When the complex formed by a substitutional vanadium impurity at the silicon site and a missing silicon atom in 4H-SiC (4H polytype, charge -2, spin 1/2, on the hexagonal site of Si and the quasi-cubic site of Si, about C1 symmetry, nucleus: C with 3 Si at 1.82 to 1.83 Å, with the most spin) is calculated with DD-PBE0 on HSE06 geometries (remark: the ground state is unsure), the ¹³C isotropic hyperfine parameter a_iso is 105 MHz, the dipolar ¹³C hyperfine coupling constant T (A∥ = a_iso + 2T) is 50.4 MHz and the Voronoi spin population of the atom is 0.567 electrons.
When the Ag_C defect in cubic diamond (C) (charge +1, spin 1, about C3v symmetry, nucleus: C with 3 C at 1.48 to 1.51 Å and 1 Ag at 1.89 Å, with the most spin, mean of 3 alike) is calculated with r2SCAN on HSE06 geometries (remark: in a test radical the isotropic part was over 25% off the all-electron value), the ¹³C isotropic hyperfine parameter a_iso is 40.4 MHz and the dipolar ¹³C hyperfine coupling constant T (A∥ = a_iso + 2T) is 25.1 MHz.